r2SCAN+rVV10 gives GaCl3 adsorbed on bare Ru(0001) (coverage 0.99 per nm², intact) (remark: at best metastable, as a reacted form is lower in r2SCAN+rVV10) a deformation energy of the surface of 0.30 eV, a molecular deformation energy on adsorption of 0.98 eV, an E_int between the deformed adsorbate and surface of -4.04 eV, a nonlocal dispersion component of E_ads of -0.63 eV, a change in zero-point vibrational energy on adsorption of 0.01 eV and a top harmonic vibrational wavenumber of the adsorbate of 333 cm-1. r2SCAN+rVV10 gives the SiCl4 adsorption complex on clean Co(0001) (coverage 1.19 × 10¹⁴ cm⁻², molecular state) (remark: at best metastable, as a reacted form is lower in r2SCAN+rVV10) a deformation energy of the surface of 0.01 eV, a molecular deformation energy on adsorption of 0.00 eV, an E_int between the deformed adsorbate and surface of -0.55 eV, a nonlocal dispersion component of E_ads of -0.42 eV, a change in zero-point vibrational energy on adsorption of 0.00 eV and a top harmonic vibrational wavenumber of the adsorbate of 616 cm-1. r2SCAN+rVV10 predicts that adsorbed CF3COOH on a-Si2N2O with coverages of 1.7 nm⁻² NH2, 3.4 nm⁻² OH and 3.4 nm⁻² NH (coverage 0.85 × 10¹⁴ cm⁻², molecular state) (remark: one small patch, and a learned potential made the glass; the surface is metastable, as it has a lower form; at best metastable, as a reacted form is lower in r2SCAN+rVV10) has a deformation energy of the surface of 0.24 eV, a molecular deformation energy on adsorption of 0.11 eV, an E_int between the deformed adsorbate and surface of -1.41 eV and a nonlocal dispersion component of E_ads of -0.28 eV. r2SCAN+rVV10 gives HfCl4 adsorbed on chlorinated α-Al2O3(0001), with 5.1 terminal Cl and 5.1 bridging OH per nm² (coverage 0.73 × 10¹⁴ cm⁻², molecular state) a deformation energy of the surface of 1.24 eV, a molecular deformation energy on adsorption of 0.99 eV, an E_int between the deformed adsorbate and surface of -2.58 eV, a nonlocal dispersion component of E_ads of -0.45 eV, a change in zero-point vibrational energy on adsorption of 0.02 eV and a top harmonic vibrational wavenumber of the adsorbate of 401 cm-1. r2SCAN+rVV10 predicts that SiMe3(NHSiMe3) adsorbed on bare MgO(100) (coverage 0.71 × 10¹⁴ cm⁻², molecular state) has a deformation energy of the surface of 0.01 eV, a molecular deformation energy on adsorption of 0.06 eV, an E_int between the deformed adsorbate and surface of -0.79 eV and a nonlocal dispersion component of E_ads of -0.46 eV. r2SCAN+rVV10 gives SiH3(NMe2) adsorbed on bare bixbyite Y2O3(111) (coverage 0.52 × 10¹⁴ cm⁻², molecular state) a deformation energy of the surface of 0.83 eV, a molecular deformation energy on adsorption of 2.09 eV, an E_int between the deformed adsorbate and surface of -4.72 eV and a nonlocal dispersion component of E_ads of -0.44 eV. r2SCAN+rVV10 gives Ta(NtBu)(NEt2)3 adsorbed on W(110), with half a layer of O in threefold hollows (2×1) (coverage 0.59 × 10¹⁴ cm⁻², molecular state) a deformation energy of the surface of 0.80 eV, a molecular deformation energy on adsorption of 2.54 eV, an E_int between the deformed adsorbate and surface of -5.12 eV and a nonlocal dispersion component of E_ads of -1.81 eV. r2SCAN+rVV10 gives adsorption of SiH2Cl2 on Ta-terminated θ-TaN(0001) (bare) (coverage 1.12 × 10¹⁴ cm⁻², molecular state) (remark: the surface is metastable, as it has a lower form; at best metastable, as a reacted form is lower in r2SCAN+rVV10) a deformation energy of the surface of 0.14 eV, a molecular deformation energy on adsorption of 2.43 eV, an E_int between the deformed adsorbate and surface of -6.00 eV, a nonlocal dispersion component of E_ads of -0.43 eV, a change in zero-point vibrational energy on adsorption of -0.04 eV and a top harmonic vibrational wavenumber of the adsorbate of 1565 cm-1.